Simulation summary

At the HSE06 hybrid DFT level, trigonal Mg2CdAs2 in No. 156 shows a calculated band gap of 0.9 eV. According to r2SCAN meta-GGA, KPtGe in Pnma has a total magnetic moment per atom of 0.0 μ_B/atom. At the r2SCAN meta-GGA level, rhombohedral Li9Hg in No. 166 shows a solar absorptance of a flat surface of 9 %, a Q_LSP (−ε′/ε″) at 555 nm of 7.30, a spectral reflectance at 555 nm of 92 %, a visible light transmission (VLT) at 10 nm film thickness of 66 %, an absolute reflectance anisotropy between polarizations at 555 nm of 0 points and a second-highest principal plasma energy divided by the highest of 1. According to r2SCAN+rVV10, beta-Ta2H in No. 21 has a calculated density of 15.71 g cm⁻³, a formation energy ΔE_cp relative to the most competing phases of -18 meV atom⁻¹, an E_coh of 6.54 eV per atom and a total density of states (TDOS) at E_F of 0.47 per eV per atom.